First-principles data

r2SCAN+rVV10 predicts that the reaction [C2H3O2]* + Hf(NMe2)4 → NMe2* + [C2H3O2]Hf(NMe2)3 (Hf(NMe2)4 = tetrakis(dimethylamido)hafnium) at a full inhibitor layer of acetic acid (bound by AcOH + OH* → C2H3O2* + H2O; 3.4 per nm²), less one molecule per cell, on amorphous SiO2 with 4.1 OH/nm² (1.45 nm² cell) (remark: an unconfirmed saddle; one patch of a glass that a learned potential made; the slab has a lower form) has a Bader atomic charge of the Si atom taking part in the reaction, at the transition state of 3.27 e, a Bader atomic charge of the O atom taking part in the reaction, at the transition state of -1.32 e, a Bader atomic charge of the Hf atom taking part in the reaction, at the transition state of 2.49 e and a Bader atomic charge of the N atom taking part in the reaction, at the transition state of -1.51 e.
r2SCAN+rVV10 gives the reaction [C5H9O2]* + MoO2Cl2 → Cl* + [C5H9O2]MoO2Cl at a full inhibitor layer of pivalic acid (bound by tBuCOOH + NH2* → C5H9O2* + NH3; 3.4 per nm²) on a-Si3N4 surface bearing 4.3 NH2 groups and 4.3 NH groups per nm² (1.16 nm² cell) (remark: an unconfirmed saddle; one patch of a glass that a learned potential made; the slab has a lower form) a Bader atomic charge of the Si atom taking part in the reaction, at the transition state of 3.07 e, a Bader atomic charge of the O atom taking part in the reaction, at the transition state of -1.27 e, a Bader atomic charge of the Mo atom taking part in the reaction, at the transition state of 2.55 e and a Bader atomic charge of the Cl atom taking part in the reaction, at the transition state of -0.58 e.